Calculated properties

r2SCAN+D3(BJ)-ATM run on AgLaSSrTe2(010) surface (Cmcm), 21.6 Å film finished: ionization potential = 3.97 eV